First-principles data

mBEEF run on CaRhFeAsP in Imm2, +2.25% [010]/[001] shear strain finished: average DOS within approximately ±0.2 eV of the Fermi level = 0.378 states/eV per atom, strain-induced change in total energy = 0.892 meV/atom, shearing stress = 0.774 GPa
HSE06 run on TaRh in Pm-3m finished: average DOS within approximately ±0.2 eV of the Fermi level = 1.020 states/eV per atom, average electron speed at the Fermi level = 5.610 10⁵ m/s
rev-vdW-DF2 run on 1T-PtSe2 in P-3m1, +2.25% shear strain between [1-100] and [11-20] finished: average DOS within approximately ±0.2 eV of the Fermi level = 0.282 states/eV per atom, average electron speed at the Fermi level = 4.321 10⁵ m/s, strain-induced change in total energy = 1.900 meV/atom, shearing stress = 1.321 GPa
r²SCAN run on Zr2Ti2Hg in Cmmm finished: average DOS within approximately ±0.2 eV of the Fermi level = 1.128 states/eV per atom, shear modulus (VRH average) = 38.62 GPa, VRH Young's modulus = 103.0 GPa, Poisson's ratio (Voigt–Reuss–Hill average) = 0.334, longitudinal sound speed in the polycrystalline material = 4.432 km/s, transverse sound velocity v_t of the polycrystalline aggregate = 2.215 km/s